- NaLiTi2Ir2Sn2 [P-4m2]: mBJ calculated electronic band gap 1.20 eV
- SrLaPd2As2 [Imm2]: hybrid DFT (HSE06) calculated electronic band gap 0.00 eV
- Pt4Au5 [I4/mmm], (110) surface, 18.1 Å film: hybrid DFT (HSE06) calculated electronic band gap 0.00 eV
- FrCuO [Cmcm]: DFT-PBEsol calculated electronic band gap 0.81 eV
- Pt4Pd4Zn [I4/mmm]: DFT (LDA) calculated electronic band gap 0.00 eV
- Sc4VFe3O12 [P-1]: DFT-PBEsol calculated electronic band gap 0.00 eV
- RuCoNi [I4mm]: DFT (LDA) calculated electronic band gap 0.00 eV
- GeO [Pca2_1]: r²SCANh calculated electronic band gap 2.75 eV
- PtAl2, slab model of the (311) surface, about 7 Å thick, with In for the outermost Al: hybrid DFT (HSE06) calculated electronic band gap 0.00 eV
- Zr2S3(11-20) slab [R-3], 12.3 Å film: DFT-PBEsol calculated electronic band gap 0.00 eV
- TlAsTe2(11-20) slab [R3m], 4.2 Å film: BEEF-vdW calculated electronic band gap 1.17 eV; vs experimental value: bulk TlAsTe2 (amorphous): optical gap 0.62 eV (300 K)
- TaIrZn2 [I-4m2]: vdW-DF-C09 (remark: doubtful: the gap is so narrow that the bands may be crossed or inverted) calculated electronic band gap 0.14 eV